Simulation summary

| formula | space group | case | theory | result |
|---|---|---|---|---|
| nickel cobalt sulfide (NiCo2S4) | Fd-3m, #227 | - | r²SCAN | frequency-pressure slope of the highest phonon mode 5.4 cm-1/GPa; −d ln ω_max/d ln V 1.76; minimum mode Grüneisen parameter for frequencies at or above 50 cm-1 -0.2; modulus of volume elasticity 135 GPa |
| GaPtCuO4 | Imma, #74 | - | r²SCAN | rms atomic displacement of copper per Cartesian direction at 298 K 0.105 Å; rms atomic displacement of platinum per Cartesian direction at 298 K 0.053 Å; rms atomic displacement of gallium per Cartesian direction at 298 K 0.065 Å; rms atomic displacement of oxygen per Cartesian direction at 298 K 0.070 Å |
| CdSr2TeO6 | P2_1/c, #14 | - | r²SCAN | highest polar longitudinal optical phonon frequency 716 cm-1 |
| CoZn2O4 | P4_122, #91 | at T = 300 K | r²SCAN+U | median heat-carrier MFP 180 nm; median group velocity of heat-carrying phonons 3.5 km s⁻¹; median τ of heat-carrying phonons 37 ps |